We ran PBEsol on ZrCo$_{6}$Ge$_{3}$Si$_{3}$ (P$\bar{6}$m2, no. 187) and found that its lattice parameter a is 4.918 Å, its unit-cell parameter c is 7.613 Å, its density is 7.779 g/cm³ and its average distance from each atom to its closest neighbor is 2.379 Å.